First-principles data

zinc-blende ZnS(110) with one H2S per outermost Zn, two thirds intact and one third as SH + H, surface S atom (bonded to H, and to 2 O of the adsorbate; 0.9 Å above the adsorbate-free surface's top heavy atom) beside reacted O3 (split into HO2 (with H from the slab, on S) and HOS (with SH from the slab, on Zn)), surface concentration Γ = 0.82 nm⁻² by r²SCAN ΔSCF on r²SCAN+rVV10 geometries (remark: its lab check passed, but had no case like this; the surface is metastable, as it has a lower form; other products may be lower) -> S 2p3/2 BE shift from the substrate line (initial-state part only) 4.65 eV
gas-phase ligand exchange Cu(acac)2 + AlI3 → Cu(acac)I + Al(acac)I2, acac: acetylacetonate by r²SCAN-D4//ωB97X-D3(BJ) (remark: not checked against measurements) -> ΔH_rxn at 298 K -151.3 kJ/mol
α-cristobalite SiO2(101) with 4.9 single silanols per nm², surface O atom (bonded to Si, and to Ga of the adsorbate; 0.3 Å below the adsorbate-free surface's top heavy atom) beside the adsorbed product of the step O-Ga(NMe2)2* + H → O-Ga(NMe2)* + HNMe2 (earlier: Ga(NMe2)3 monomer binds at O-H and loses NMe2 as HNMe2), coverage 0.61 per nm² by HSE06 ΔSCF on r²SCAN+rVV10 geometries (remark: its lab check passed, but had no case like this; the product may have lower forms) -> binding energy E_b of the oxygen 1s level with respect to the vacuum level of the surface without adsorbates (calibrated to one measured line) 536.47 eV, oxygen 1s core-electron binding energy shift (ΔCEBE) from the same level in the substrate -1.48 eV
SiH2I on Si-terminated Mo3Si(110) with 5.9 I atoms per nm² preadsorbed, slab cell with a surface area of 1.35 nm² by rev-vdW-DF2 (remark: this method missed its lab check on clean surfaces) -> formation energy taking SiH4(g), HI(g) and H2(g) as reference states -0.37 eV
amorphous In-Ga-Zn oxide (In:Ga:Zn = 1:4:1), O atom (neighbours Ga at 1.87 Å (which has 4 O), Zn at 1.89 Å (4 O), Ga at 1.90 Å (5 O)), defect-free, quenched sample 5, 1 eV broadening, energy scale calibrated to ZnO's measured peak by r²SCAN with half a core hole (remark: such values missed their lab check; a learned potential made the glass) -> leading-edge position of the O K-edge XAS at σ_abs = 0.25 Mb 532.72 eV, center of gravity of the O K-edge absorption from 528 to 548 eV 539.22 eV, O K-edge XAS peak position (only peak) 534.8 eV
6-cation-layer free-standing (10-10) slab of hexagonal wurtzite GaN (P63mc), 2×1 cell with bare faces: 1 In substituted for Ga, 33 Å² cell, dopant layer = outermost cation layer by one-shot HSE06 on r²SCAN+rVV10 orbitals and geometries (remark: the same calculation in r2SCAN+rVV10 missed its lab check) -> In dopant segregation energy referenced to the mid-film position, negative for favorable segregation -0.176 eV per In
the aqueous cleavage of the In-P bond of In(OH)2(H2O)-PH2 (a cluster model of InP) by water, 4 further explicit waters, in pure water, hydrolysis by LC-ωPBE-D3(BJ)/SMD//B3LYP-D4 (remark: this method missed its lab check; the metal has fewer neighbors than in many solids, so may react far more easily than its film; the metal may hold too few waters; ωB97M-V's barriers on metals are below measured ones) -> ΔG‡(25 °C, largest rise from reactants or any earlier minimum) 80.5 kJ/mol, decadic logarithm of the Eyring–Polanyi rate per bond in s⁻¹ at 25 °C in neat water -1.3
H diffusion in bulk Ir by RPBE+D4 (remark: the same calculation in r2SCAN missed its lab check) -> activation enthalpy of diffusion, including any defect formation enthalpy 0.45 eV
aqueous [Ce(C2H4NO2)2(OH)(H2O)3], dodecahedral, doublet, ligand bound by 2 amine N and 2 carboxyl O; ligand, in any protonation state: glycinate by B3LYP-D4/C-PCM with no outer waters -> longest Ce–O(aqua) distance 2.762 Å
missing oxygen atom with 2 added hydrogen atoms near the interface of o-Hf0.5Zr0.5O2(100) on a-SiO2, 5.7 angstroms inside the SiO2 (amorphous) from interface 1 by r²SCAN (remark: one site in one model; shallow levels aren't counted; includes a wider rearrangement of the stack) -> lowest-formation-energy charge state at the VBM of orthorhombic Hf0.5Zr0.5O2 2 e, stable charge state with the Fermi level at the CBM of orthorhombic Hf0.5Zr0.5O2 0.00 e
[Ti(C7H4O3)(OH)4]²⁻ anion in water, octahedral, singlet, ligand bound by 1 carboxyl O and 1 phenolic O; ligand, in any protonation state: salicylate by B3LYP-D4/C-PCM with 12 explicit outer waters -> average titanium–phenolic O bond length 1.943 Å, avg. d(Ti–O_carboxyl) 2.061 Å, mean Ti–OH bond distance 1.947 Å, hydrogen-bond number N_HB (donor: solute, acceptor: outer waters) 2, number of hydrogen bonds donated to the solute by outer-shell water molecules 8
Ni, diffusion of the Ge(Ni)-V(Ni) complex, path: the lowest for long-range travel by RPBE (remark: this method missed its lab check) -> ΔP_min, lowest principal value of the transition-state elastic dipole tensor less the orientational average of the ground-state one (P > 0 for expansion) -0.5 eV, ΔP_2 (ΔP_1 ≤ ΔP_2 ≤ ΔP_3), principal values of the saddle-point elastic dipole minus the orientation-averaged ground-state dipole, positive = expansive 0.3 eV, largest principal value of the saddle-point elastic dipole tensor relative to the orientationally averaged ground-state dipole tensor (positive for lattice expansion) 7.1 eV
bond scission step AlH(CH3)2* → Al(CH3)2* + H* on the Al/Co-terminated (110) facet of CoAl decorated with Al adatoms at 14.3 nm⁻², slab cell with a surface area of 0.91 nm² by harmonic transition-state theory on RPBE//rev-vdW-DF2 (remark: an adsorbed state may be short-lived) -> log₁₀(k_−1/s⁻¹), reverse step, per site with θ = 1 for each reacting adsorbate, T = 300 °C 11.7
YAG (Y3Al5O12) [Ia-3d], Au on Y's site by DD-RSH-CAM -> zero-phonon line for hole capture in charge state -2 4.58 eV, structural relaxation energy after a defect of charge -2 captures a hole 1.38 eV, avg. phonon energy (h⁺ capture at q = -2) 56 meV, lower limit on the Huang–Rhys factor for hole capture by a center of charge -2 24.4, classical energy barrier for hole capture by multiphonon emission at charge -2 1.86 eV, PL peak position for radiative hole capture by the -2 charge state 3.20 eV
cubic SrTiO3, rhodium dopant on a titanium site (Rh(Ti)) by r²SCAN with HSE06 band edges (remark: less sure for a partly filled d or f shell; the host's gap is unsure) -> E(2+/+) - E_VBM 0.90 eV, E_CBM - E(2+/+) 2.43 eV, E(+/0) - E_VBM 1.19 eV, E_CBM - E(+/0) 2.14 eV, E(0/-) - E_VBM 1.44 eV, E_CBM - E(0/-) 1.89 eV
ZnSe, boron dopant on a selenium site (B(Se)), charge state -1, 2 unpaired electrons, free-carrier scattering neglected by HSE06 (partly with r²SCAN force constants) + T-matrix and Boltzmann transport (remark: the same calculation in r2SCAN missed its lab check on dopants that give free carriers; the defect's scattering is probably a little low; leaves out scattering by the defect's spin or reorientation; from a small supercell, whose images affect the defect strongly) -> lattice thermal conductivity (LTC) with 1 × 10^17 defects/cm^3 at T = 300 K 17.5 W m-1 K-1, lattice thermal conductivity at 300 K for a defect concentration of 1 × 10¹⁸ cm⁻³ 17.5 W m-1 K-1, κ_L at 300 K with 1 × 10¹⁹ defects/cm³ 16.9 W m-1 K-1, lattice thermal conductivity κ_L (300 K, 1e20 defects/cm³) 13.4 W m-1 K-1, 300 K lattice thermal conductivity at a defect density of 1E21 cm-3 6.87 W m-1 K-1
monoclinic Ga2O3, pair made of a calcium dopant on a gallium site and a chlorine dopant on an oxygen site (Ca(Ga)–Cl(O)), charge +2, spin 1, on the Ga site with 4 O at a mean 1.84 Å and the O site with 3 Ga at a mean 1.91 Å, about C1 symmetry, nucleus: Ga with 4 O at 1.81 to 1.89 Å, 1.89 Å from the atom with the most spin by r²SCAN on HSE06 geometries (remark: the isotropic part lacks core polarization; in a test radical the isotropic part was over 25% off the all-electron value) -> ⁶⁹Ga isotropic hyperfine coupling -30.8 MHz, ⁶⁹Ga anisotropic hyperfine parameter b (A∥ = a + 2b) -0.72 MHz
single adsorbed rhenium atom on bare (0001)-oriented theta-TaN terminated by its tantalum plane by rev-vdW-DF2 (remark: the same calculation in r2SCAN+rVV10 missed its lab check on metal adatoms) -> adsorption energy relative to the free atom (negative = bound) -7.132 eV
O2* splitting into 2 O* on Rh(111) precovered with 1.3 hfac per nm², 1.57 nm² cell, hfac: hexafluoroacetylacetonate by r²SCAN+rVV10//rev-vdW-DF2 (remark: the same calculation in rev-vdW-DF2 missed its lab check on clean surfaces' barriers; the slab's lower magnetic state isn't used; the clean surface's cell may differ in width) -> E_TS(covered) − E_TS(clean), both relative to the gas phase 0.06 eV
gaseous Al2(hmds)2(Me)2(NH2)2, from the crystal with space group P21/c, Z = 2 per primitive cell, hypothetical packing taken from the Ga analogue by rev-vdW-DF2 -> dipole moment 0.00 D, lowest vibrational frequency in the harmonic approximation 11 cm^-1, Al-N bond length (avg.) 1.924 Å, Al-C bond length (avg.) 1.967 Å
MgZn7Se8 [F-43m], manganese in an interstitial position (Mn(i)), ordered alloy, elemental reference states for all atomic chemical potentials by HSE06 (remark: a lower state may be missing; a hybrid suits this metal reservoir poorly; not checked against measurements) -> formation energy with the Fermi level at midgap 0.32 eV, most stable charge state with the Fermi level at midgap 2 e, defect formation energy of the +2 charge state for E_F at the valence band edge -2.18 eV, defect formation energy of the +1 charge state for E_F at the valence band edge -0.14 eV
Pt2Al3 [P-3m1] by PBEsol + non-self-consistent spin-orbit coupling on rescaled r²SCAN geometries (remark: not checked against measurements) -> bulk ballistic conductance per unit area along [1-100] at 300 K 0.474 ×10¹⁵ S/m²
clean CoSi2(111) with the surface stacking sequence Si/Co/Si, Sn atom (bonded to 2 Cl, and to Si of the surface) of intact adsorbed SnCl4, surface concentration Γ = 0.91 nm⁻² by RPBE ΔSCF on r²SCAN+rVV10 geometries (remark: its lab check passed, but had no case like this; partly dissociated, with a bond stretched by over 18%; its calibration, in a metal, may not carry over; at best metastable, as a reacted form is lower) -> binding energy of the Sn 3d5/2 photoemission line (zero at the Fermi level, calibrated using one measured line) 486.11 eV
uncovered (111) face of aluminum, Si atom (in Cl5Si2; bonded to 2 Cl and Si, and to Al of the surface) of reacted Si2Cl6 (split into Cl5Si2 (on Al) and Cl (on Al)), surface concentration Γ = 0.91 nm⁻² by r²SCAN+rVV10 (remark: other products may be lower) -> shortest Si–Cl bond length 2.08 Å, maximum Si–Cl bond length 2.19 Å, bond distance R(Si–Si) 2.38 Å, distance from adsorbate Si to the bonded surface Al atom 2.50 Å, height relative to the topmost heavy atom of the surface before adsorption 2.6 Å